Al₄S₄SeTe (#8) by HSE06+D3(BJ) (remark: doubtful: it includes the strain energy of another functional's geometry) → Al₂S₂Se–Al₂S₂Te mixing energy (C2/m endmembers as reference) 6.498 meV per atom